First-principles data

At the r2SCAN+D3(BJ) level, the neutral gallium vacancy (V_Ga) in GaAuSe2 in P42/m, No. 84 (cell size N_atoms = 32) shows a net μ_spin per cell of 1 Bohr magnetons and a maximum atom-resolved spin moment of 0.204 Bohr magnetons.
At the LDA level, a cadmium substitutional on phosphorus (Cd_P) in wurtzite-derived Mg2PN3 (25% Cd substitution) shows a net μ_spin per cell of 2.999 Bohr magnetons and a maximum atom-resolved spin moment of 0.521 Bohr magnetons.
At the r²SCAN level, a neutral Sb vacancy (site 2 of 3) in Al4AsSb3 in P3m1 (72-atom cell) (remark: doubtful: the moment doesn't fit the electron count, so bands are partly filled on this k-mesh) shows a net μ_spin per cell of 0.500 Bohr magnetons and a maximum atom-resolved spin moment of 0.059 Bohr magnetons.
At the v2-sregTM level, the neutral fluorine vacancy (V_F) (2-fold site) in CsCOF3 in P21/c, No. 14 (cell size N_atoms = 24) shows a net μ_spin per cell of 1.002 Bohr magnetons and a maximum atom-resolved spin moment of 0.312 Bohr magnetons.
According to HLE16, the neutral strontium vacancy (V_Sr) in NbScSr2O6 in C2/m, No. 12 (cell size N_atoms = 30) has a net μ_spin per cell of 2 Bohr magnetons and a maximum atom-resolved spin moment of 0.416 Bohr magnetons.
At the AM05 level, a selenium substitutional on bromine (Se_Br) (2-fold site) in CsBr3 in R-3m, No. 166 (sublattice concentration 1/24) shows a net μ_spin per cell of 0.999 Bohr magnetons and a maximum atom-resolved spin moment of 0.419 Bohr magnetons.
At the HISS level, C substituting for N (site 2 of 7) in Cr2Ti3Hf2N7 in R3m (14.3% C) shows a net μ_spin per cell of 5.687 Bohr magnetons and a maximum atom-resolved spin moment of 2.517 Bohr magnetons.
At the r2SCAN+D3(BJ)-ATM level, a gold substitutional on magnesium (Au_Mg) (site 1 of 2) in ordered Mg0.25Cd0.75S0.375Se0.625 in Cm, No. 8 (sublattice concentration 1/4) (remark: doubtful: the moment doesn't fit the electron count, so bands are partly filled on this k-mesh) shows a net μ_spin per cell of 0.831 Bohr magnetons and a maximum atom-resolved spin moment of 0.204 Bohr magnetons.